First-principles data

We ran r²SCAN+U+rVV10 on trigonal Rb3Hg2MnCl9 (P-3m1, No. 164) and found that its 4p orbital population per Rb atom (occupied states) is 6.0, its occupied Rb 4p band center relative to the valence band maximum is -9.94 eV, its 5d orbital population per Hg atom (occupied states) is 10, its occupied Hg 5d band center relative to the valence band maximum is -6.23 eV, its 3d orbital population per Mn atom (occupied states) is 5.2 and its occupied Mn 3d band center relative to the valence band maximum is -3.30 eV.
When monoclinic Ca2MgAu2In3 (Cm, No. 8) is calculated with r²SCAN, the 5d orbital population per Au atom (occupied states) is 9.7, the centroid of the occupied Au 5d PDOS (EF = 0) is -5.11 eV, the 5s orbital population per In atom (occupied states) is 1.4, the centroid of the occupied In 5s PDOS (EF = 0) is -5.62 eV, the 5p orbital population per In atom (occupied states) is 2.7 and the centroid of the occupied In 5p PDOS (EF = 0) is -2.61 eV.
We ran r²SCAN on orthorhombic MnAs2 (Pnnm, No. 58) and found that its 3d orbital population per Mn atom (occupied states) is 5.5, its centroid of the occupied Mn 3d PDOS (EF = 0) is -3.27 eV, its 4s orbital population per As atom (occupied states) is 1.7, its centroid of the occupied As 4s PDOS (EF = 0) is -11.16 eV, its 4p orbital population per As atom (occupied states) is 3.6 and its centroid of the occupied As 4p PDOS (EF = 0) is -3.36 eV.
We ran r²SCAN on La3RuAl (P-1) and found that its 3p orbital population per Al atom (occupied states) is 2.1 and its centroid of the occupied Al 3p PDOS (EF = 0) is -1.56 eV.
When hexagonal LaAuSb (P6_3/mmc, No. 194) is calculated with r²SCAN+rVV10, the 5d orbital population per La atom (occupied states) is 2.2, the centroid of the occupied La 5d PDOS (EF = 0) is -2.91 eV, the 4f orbital population per La atom (occupied states) is 0.2, the centroid of the occupied La 4f PDOS (EF = 0) is -2.39 eV, the 5d orbital population per Au atom (occupied states) is 9.6 and the centroid of the occupied Au 5d PDOS (EF = 0) is -5.18 eV.
When hexagonal SrCu6Si4 (P-6m2, No. 187) is calculated with r²SCAN, the 3d orbital population per Cu atom (occupied states) is 9.7, the centroid of the occupied Cu 3d PDOS (EF = 0) is -3.81 eV, the 3p orbital population per Si atom (occupied states) is 3.4 and the centroid of the occupied Si 3p PDOS (EF = 0) is -3.89 eV.
When monoclinic Ag3As11 (Cm, No. 8) is calculated with r²SCAN+rVV10, the 4d orbital population per Ag atom (occupied states) is 9.8, the occupied Ag 4d band center relative to the valence band maximum is -4.36 eV, the 4s orbital population per As atom (occupied states) is 1.7, the occupied As 4s band center relative to the valence band maximum is -11.11 eV, the 4p orbital population per As atom (occupied states) is 3.4 and the occupied As 4p band center relative to the valence band maximum is -3.72 eV.
When hexagonal Zr5RhSb3 (P6_3/mcm, No. 193) is calculated with r²SCAN, the 5p orbital population per Sb atom (occupied states) is 3.6 and the centroid of the occupied Sb 5p PDOS (EF = 0) is -3.71 eV.
We ran r²SCAN on cubic Ba2CaRhO6 (Fm-3m, No. 225) and found that its 5p orbital population per Ba atom (occupied states) is 5.9, its occupied Ba 5p band center relative to the valence band maximum is -10.88 eV, its 4d orbital population per Rh atom (occupied states) is 6.4, its occupied Rh 4d band center relative to the valence band maximum is -4.86 eV, its 2p orbital population per O atom (occupied states) is 5.1 and its occupied O 2p band center relative to the valence band maximum is -1.93 eV.
When monoclinic Rb2SrUS4 (P2/m, No. 10) is calculated with r²SCAN+rVV10, the 4p orbital population per Rb atom (occupied states) is 6.0, the occupied Rb 4p band center relative to the valence band maximum is -11.52 eV, the 6d orbital population per U atom (occupied states) is 2.3, the 5f orbital population per U atom (occupied states) is 2.9, the occupied U 5f band center relative to the valence band maximum is -0.99 eV and the 3p orbital population per S atom (occupied states) is 4.9.
We ran r²SCAN+U on Ba2CoTeO6 (Fm-3m) and found that its 5p orbital population per Te atom (occupied states) is 1.2, its occupied Te 5p band center relative to the valence band maximum is -5.53 eV, its 2p orbital population per O atom (occupied states) is 5.2 and its occupied O 2p band center relative to the valence band maximum is -2.27 eV.
When Mg4Te3Se (P-4m2) is calculated with r²SCAN+rVV10, the 5s orbital population per Te atom (occupied states) is 1.9, the occupied Te 5s band center relative to the valence band maximum is -9.85 eV, the 5p orbital population per Te atom (occupied states) is 5.3, the occupied Te 5p band center relative to the valence band maximum is -1.35 eV, the 4p orbital population per Se atom (occupied states) is 5.4 and the occupied Se 4p band center relative to the valence band maximum is -1.94 eV.
When rhombohedral Zr3Fe8Ga (R3m, No. 160) is calculated with r²SCAN, the 4d orbital population per Zr atom (occupied states) is 3.2, the centroid of the occupied Zr 4d PDOS (EF = 0) is -2.29 eV, the 3d orbital population per Fe atom (occupied states) is 6.8, the centroid of the occupied Fe 3d PDOS (EF = 0) is -2.38 eV, the 4s orbital population per Ga atom (occupied states) is 1.3 and the centroid of the occupied Ga 4s PDOS (EF = 0) is -6.92 eV.
We ran r²SCAN on rhombohedral Sc4CoRh2Ga (R-3m, No. 166) and found that its 4s orbital population per Ga atom (occupied states) is 1.3, its centroid of the occupied Ga 4s PDOS (EF = 0) is -6.69 eV, its 4p orbital population per Ga atom (occupied states) is 2.7 and its centroid of the occupied Ga 4p PDOS (EF = 0) is -2.43 eV.
When monoclinic V4OF11 (C2, No. 5) is calculated with r²SCAN+U, the 3d orbital population per V atom (occupied states) is 2.9, the occupied V 3d band center relative to the valence band maximum is -3.03 eV, the 2p orbital population per O atom (occupied states) is 4.6, the occupied O 2p band center relative to the valence band maximum is -4.20 eV, the 2p orbital population per F atom (occupied states) is 5.6 and the occupied F 2p band center relative to the valence band maximum is -5.19 eV.
When dugganite-type Pb3Zn3V2TeO14 is calculated with r²SCAN, the 3d orbital population per V atom (occupied states) is 3.0, the occupied V 3d band center relative to the valence band maximum is -3.10 eV, the 5s orbital population per Te atom (occupied states) is 0.7, the occupied Te 5s band center relative to the valence band maximum is -9.46 eV, the 5p orbital population per Te atom (occupied states) is 1.2 and the occupied Te 5p band center relative to the valence band maximum is -5.24 eV.
We ran r²SCAN+rVV10 on monoclinic MoO2(NO3)2 (P2_1/c, No. 14) and found that its 4d orbital population per Mo atom (occupied states) is 3.4, its occupied Mo 4d band center relative to the valence band maximum is -3.64 eV, its 2p orbital population per N atom (occupied states) is 1.8, its occupied N 2p band center relative to the valence band maximum is -7.58 eV, its 2p orbital population per O atom (occupied states) is 4.4 and its occupied O 2p band center relative to the valence band maximum is -2.78 eV.
We ran r²SCAN on Rb2MgH4 (Pnma) and found that its 4p orbital population per Rb atom (occupied states) is 6.0, its occupied Rb 4p band center relative to the valence band maximum is -9.88 eV, its 1s orbital population per H atom (occupied states) is 1.6 and its occupied H 1s band center relative to the valence band maximum is -0.68 eV.
We ran r²SCAN on monoclinic RbHgF5 (C2/m, No. 12) and found that its 4p orbital population per Rb atom (occupied states) is 6.0, its occupied Rb 4p band center relative to the valence band maximum is -7.73 eV, its 5d orbital population per Hg atom (occupied states) is 9.1, its occupied Hg 5d band center relative to the valence band maximum is -6.90 eV, its 2p orbital population per F atom (occupied states) is 5.6 and its occupied F 2p band center relative to the valence band maximum is -2.88 eV.
When monoclinic Ba3Pd2In (P2_1/c, No. 14) is calculated with r²SCAN, the 5p orbital population per In atom (occupied states) is 2.8 and the centroid of the occupied In 5p PDOS (EF = 0) is -1.58 eV.
We ran r²SCAN+U on monoclinic Cu2InIrO6 (C2/c, No. 15) and found that its 5d orbital population per Ir atom (occupied states) is 6.3, its occupied Ir 5d band center relative to the valence band maximum is -4.45 eV, its 2p orbital population per O atom (occupied states) is 4.9 and its occupied O 2p band center relative to the valence band maximum is -4.07 eV.
We ran r²SCAN on orthorhombic Ba2BN2F (Pnma, No. 62) and found that its 2p orbital population per F atom (occupied states) is 5.7 and its occupied F 2p band center relative to the valence band maximum is -4.77 eV.
We ran r²SCAN on tetragonal CaZrP (P4/nmm, No. 129) and found that its 4d orbital population per Zr atom (occupied states) is 3.3, its centroid of the occupied Zr 4d PDOS (EF = 0) is -1.62 eV, its 3p orbital population per P atom (occupied states) is 4.4 and its centroid of the occupied P 3p PDOS (EF = 0) is -3.40 eV.
When beta-Se2Br2 is calculated with r²SCAN+rVV10, the 4p orbital population per Se atom (occupied states) is 3.9, the occupied Se 4p band center relative to the valence band maximum is -2.99 eV, the 4p orbital population per Br atom (occupied states) is 5.2 and the occupied Br 4p band center relative to the valence band maximum is -2.41 eV.